[DFT (LDA)] GeTe4Y5 in I4/m, (001) slab, 12.0 Å thin film: calculated band gap E_g = 0.00 eV
[DFT-HSE06] Mg3Ir2PtIn3 in P-62m, (10-10) surface, 6.6 Å film (remark: doubtful): vacuum work function = 4.19 eV
[DFT-HSE06] CO3Tl2 in C2/m, (001) slab, 6.4 Å thin film: calculated band gap E_g = 4.17 eV
[TASK] OSr2Te in Cmcm: calculated band gap E_g = 3.23 eV
[DFT-PBEsol] HfMnO4 in P2/c, (010) slab, 10.3 Å thin film (remark: not the ground state): maximum local spin moment = 2.425 μB
[r2SCAN+rVV10] CoSc2Si2 in P4/mbm, (100) slab, 6.1 Å thin film: electronic density of states near the Fermi level (within about 0.2 eV) = 0.929 states/eV per atom
[r2SCAN+D3(BJ)-ATM] Rb4Hg2O in C2/m, (010) surface, 10.6 Å film: vacuum work function = 1.93 eV
[DFT-r2SCAN] Ba4AgZn in P4/mmm: enthalpy of formation = -0.15 eV/atom